Computed values

Compound & Symmetry & Theory & Electronic DOS in a window of about ±0.2 eV centered on the Fermi energy [states/eV per atom] \\
\hline
CoCuAl3 & P3m1, #156 & DFT (PBEsol) & 0.275 \\